First-principles data

| formula | symmetry | case | theory | remark | result |
|---|---|---|---|---|---|
| ordered Rb₀.₅K₀.₅HSO₃ | P1̄, triclinic | 2:2 superlattice | r²SCAN | - | formation energy -1.54 eV/atom |
| CdCoNiIn | F4̄3m, cubic | - | HSE06 | not the ground state | density of states N(E) averaged over approximately E_F ± 0.4 eV 0.292 states/eV per atom; near-E_F spin polarization -10.34 %; largest atomic spin magnetic moment 1.873 Bohr magnetons |
| Hf₄MnFe₃ | P4/mmm, tetragonal | - | PBEsol | - | cell parameter a 3.101 angstrom; unit-cell parameter c 12.43 angstrom; crystal density 13.01 g/cm³; average distance from each atom to its closest neighbor 2.677 angstrom; average distance between Hf and its 8 nearest neighbours 2.687 angstrom |
| CoPdPt6Si4 | Pm | - | PBEsol | - | density of states N(E) averaged over approximately E_F ± 0.4 eV 0.345 states/eV per atom |
| FePd₅ | Cmmm, orthorhombic | - | r²SCAN | - | density of states N(E) averaged over approximately E_F ± 0.4 eV 0.762 states/eV per atom; near-E_F spin polarization -42.78 %; largest atomic spin magnetic moment 3.542 Bohr magnetons |
| SrFeCoP2 | I-4m2 | - | HSE03 | - | density of states N(E) averaged over approximately E_F ± 0.4 eV 0.289 states/eV per atom |
| TaMo₄ | I4/m, tetragonal | - | SevenNet-0 (machine-learned potential) | - | formation energy -0.15 eV/atom |
| ordered Si₀.₅Ge₀.₅O₂ | P2₁, monoclinic | 2:2 superlattice | r²SCAN | - | electron band mass 0.55 m_0 |